At the r2SCAN+rVV10 with HSE06 band edges level, TiN (001)/Zr-terminated SrZrO$_{3}$ (010) shows an electron barrier of 1.08 eV.
According to r2SCAN+rVV10 with HSE06 band edges, the I4$_{1}$/amd ZrSiO$_{4}$ (100)/P6$_{3}$cm YInO$_{3}$ (10$\bar{1}$0) interface has a valence offset (film less substrate) of -0.99 eV and a conduction offset (film less substrate) of 1.93 eV.
At the r2SCAN+rVV10 with HSE06 band edges level, P6$_{3}$/mmc GaSe (0001) with a P6$_{3}$/mmc Ti$_{2}$AlC (0001) overlayer (remark: this method failed a lab check: a barrier's change between two metals on one substrate) shows an electron barrier of 1.32 eV and a hole barrier of 0.48 eV.
According to r2SCAN with HSE06 band edges, a Hf$_{3}$Ge$_{2}$/Si (111) Schottky contact has an electron barrier of 0.17 eV and a hole barrier of 0.95 eV.
According to r2SCAN+rVV10, Au (001)/Mg-terminated KMgF$_{3}$ (001) has a spacing of 2.76 Å.
According to r2SCAN+rVV10, F$\bar{4}$3m ZnTe (110) covered by I$\bar{4}$ Ni$_{3}$P (110) has a shortest distance across of 2.38 Å and an interface dipole of 0.47 eV.
At the r2SCAN+rVV10 level, Pm$\bar{3}$m CsPbF$_{3}$ (110) covered by P6$_{3}$/mmc GaSe (0001) shows a work of separation of 0.23 J/m², a shortest distance across of 3.18 Å and an interface dipole of -0.02 eV.
According to r²SCAN, a Ni$_{3}$Sc/a-ZrO$_{2}$ stack (remark: a learned potential made the glass) has a work function of the parted electrode of 3.463 eV and a unrelaxed work of separation of 3.172 J/m².
According to r2SCAN+rVV10, Fm$\bar{3}$m NiO (100) covered by Fm$\bar{3}$m Co (111) has a shortest distance across of 2.01 Å and an interface dipole of 1.29 eV.
According to r2SCAN+rVV10, P4/mmm TiAl(110) on Pm-3m SrTiO3(100) has a shortest distance across of 2.01 Å and an interface dipole of 0.18 eV.
According to r²SCAN, a VPd$_{3}$/BP (001) Schottky contact has an interface energy of 0.54 J/m².
According to r2SCAN+rVV10 with HSE06 band edges, Pd(111) on BaSO4(100) (baryte structure) has an electron barrier of 4.10 eV.
According to r²SCAN, a crystalline Zr$_{3}$WN$_{4}$/a-HfSiO$_{4}$ stack, interfacial oxygen 2 nm⁻² (remark: a learned potential made the glass) has a work function of the parted electrode of 4.329 eV and a unrelaxed work of separation of 2.964 J/m².
According to r2SCAN with HSE06's opening, an a-SiO$_{2}$/largely crystalline HfO$_{2}$ stack with a dipole layer of 75% Ag/25% Sr oxide (remark: a learned potential made the glass) has a computed slab gap of 3.285 eV.
According to r2SCAN+rVV10, P6/mmm La10Si8O3(10-10) on Fm-3m TaC(100) has a work of separation of 1.81 J/m², a shortest distance across of 1.96 Å and a contact potential of -0.54 eV.
At the r2SCAN+rVV10 level, F$\bar{4}$3m BN (110) covered by P4/mmm MnPt (110) (remark: this method failed a lab check: work of separation) shows a work of separation of 1.88 J/m².